Crystal  Symmetry  Method  Isotropic shear modulus μ (Hill approximation) [GPa]  Young's modulus (Voigt–Reuss–Hill average) [GPa]
W2MoSi6  C2/m  MACE-MPA-0 (machine-learned potential)  193.4  474.3